Simulation summary

AM05 gives rorisite (CaFCl) (+1.2% (100) biaxial strain) an energy relative to the unstrained structure of 1.439 meV atom⁻¹ and a ⟨σ$_∥$⟩ (tension positive) of 1.110 GPa. PET-MAD-S 1.6 (machine-learned potential) gives B20 CoSi (space group P213) (+0.5% biaxial strain in the (111) plane) an energy relative to the unstrained structure of 0.728 meV atom⁻¹ and a ⟨σ$_∥$⟩ (tension positive) of 2.139 GPa.